Crystal, Case, Method, Remark, Result
"zinc-blende ZnS(110) with one H2S per top Zn, two thirds intact and one third split into SH and H", "etch step *Zn + *SH + HCl(g) → *Zn-Cl + H2S(g) (HCl turning SH into H2S), in-plane supercell area: 1.22 nm2", rev-vdW-DF2//r2SCAN+rVV10, not checked against measurements; the product is barely a minimum; the reference surface relaxed to a lower form, "ΔE from separated reactants to adsorbed products, prior to desorption 0.06 eV"
step H2O* → OH* + H* on TMM-precovered Ru(0001) (2.9 TMM/nm²), "1.02 nm² cell, tmm: trimethylenemethane", r2SCAN+rVV10//rev-vdW-DF2, not checked against measurements, reaction energy with each species adsorbed separately -0.72 eV
the reaction Ni(iPr-dad)* → Ni* + iPr-dad* on Al-terminated NiAl(100), "iPr-dad: 1,4-diisopropyl-1,4-diazabutadiene", RPBE//rev-vdW-DF2, this method puts whole depositions too far uphill, reaction energy with each species adsorbed separately -0.38 eV
otherwise clean InN(10-10), "reaction Cl* + H* → HCl(g) (recombinative desorption) at two top atoms that face each other across a trough (In-Cl and N-H), 1.61 nm² cell", HSE06-D3(BJ)//r2SCAN+rVV10, not checked against measurements, E_rxn to fully separated products 3.22 eV
Ge(110):H with one H per top Ge, "etch step (*Ge)(*GeH)GeCl2 + Cl(g) → (*GeH)GeCl3 + *Ge• (Cl• breaking the Ge-Ge back bond; once the site has reacted with 1 HCl), in-plane supercell area: 1.36 nm2", HSE06-D3(BJ)//r2SCAN+rVV10, not checked against measurements; without the halogen atom's spin-orbit coupling, reaction energy relative to the separated reactants -2.56 eV
elementary step CH3OH* → CH2OH* + H* at the Al/Ru-terminated (110) surface of RuAl, -, rev-vdW-DF2, not checked against measurements, reaction energy with each species adsorbed separately -0.24 eV
BPSG with an atomic ratio B:P:Si = 3:2:14 (modeled as Si28B6P4O75), "reaction B-O + H2S → B-SH + H-O of one molecule with one B-O bond, single site picked for low TS energy, d(B–O) = 1.37 Å, attacked B coordination 3 O, leaving O coordination 1 B + 1 Si, ∠B–O–Si = 127°", PBE0-D3(BJ) on r2SCAN+rVV10 geometries, the same calculation in r2SCAN+rVV10 missed its lab check on reaction energies; the glass is a bond-switching model, ΔEr with respect to the isolated gas molecule and the empty glass host (exothermic if < 0) 0.35 eV
the reaction Si3H8* + F* → SiH3SiH2SiH2* + HF* on Si-terminated hexagonal MoSi2(10-11), -, RPBE//rev-vdW-DF2, not checked against measurements; a bond is so stretched that an adsorbate may be little more than its pieces, reaction energy with each species adsorbed separately 0.50 eV
reaction CH3OH* → CH3* + OH* on Mo(110) precovered with 1.1 PhMe per nm², periodic surface cell of 1.75 square nanometres, RPBE//rev-vdW-DF2, not checked against measurements, reaction energy with each species adsorbed separately -1.58 eV
surface decomposition of Pt(CH2CHCH)* to Pt* + CH2CHCH* over Pt(111), -, RPBE//rev-vdW-DF2, this method puts whole depositions too far uphill, reaction energy with each species adsorbed separately 0.26 eV
InGaZnO4 with an amorphous structure, "reaction Ga-O + NH3 → Ga-NH2 + H-O of one molecule with one Ga-O bond, one site chosen for a low-lying TS, bond length 1.91 Å, attacked Ga neighbors: 5 O, leaving O neighbors: 2 Ga + 1 In, angles to the bond: 104°, 105°", r2SCAN on r2SCAN+rVV10 geometries, the same calculation in r2SCAN+rVV10 missed its lab check on reaction energies; a learned potential made the glass; other bonds change too; the search is unsure in glasses with a metal, ΔEr with respect to the isolated gas molecule and the empty glass host (exothermic if < 0) 0.47 eV
"dissociation of H from adsorbed SiH2OC(CH3)(CHC(CH3)(O)), leaving SiHOC(CH3)(CHC(CH3)(O))* with H* also adsorbed, at Rh(100)", -, optB88-vdW//rev-vdW-DF2, not checked against measurements, reaction energy with each species adsorbed separately -0.83 eV
"(NH2 + H)/GaN(10-10) (1 NH2 per top Ga site, 1 H per top N site)", "etch step *Ga + *NH + HCl(g) + H2O(g) → *Ga-Cl + *NH-H + H2O(g) (HCl splitting its H-Cl bond over Ga and NH, with H2O as the proton's relay), lateral cell size: 0.99 nm²", HSE06-D3(BJ)//r2SCAN+rVV10, not checked against measurements, energy of the separated products relative to the separated reactants 0.86 eV
AlH2(dmap)* → AlH2* + dmap* on the Al-terminated Ni2Al3(10-11) surface, dmap: 1-dimethylamino-2-propoxide, RPBE//rev-vdW-DF2, this method puts whole depositions too far uphill, reaction energy with each species adsorbed separately 0.21 eV
reaction AlH(CH3)2* → Al(CH3)2* + H* on Al-terminated γ-TiAl(110) precovered with 7.3 I per nm², periodic surface cell of 1.37 square nanometres, RPBE//rev-vdW-DF2, this method puts whole depositions too far uphill; the surface itself rearranges; the layer rearranges into a lower form than its reference; an adsorbed state may be short-lived; the layer has a lower arrangement that the search missed; the search may have missed a lower arrangement of the layer; may include a further rebuilding of the surface, reaction energy with each species adsorbed separately -0.90 eV
reaction Cu(cod)* → Cu(cyclo[CH2CH2CHCHCH2CHCHCH])* + H* on Al/Cu-terminated η2-CuAl(001) (axes b < c < a), "cod: 1,5-cyclooctadiene", RPBE//rev-vdW-DF2, this method puts whole depositions too far uphill, reaction energy with each species adsorbed separately 0.29 eV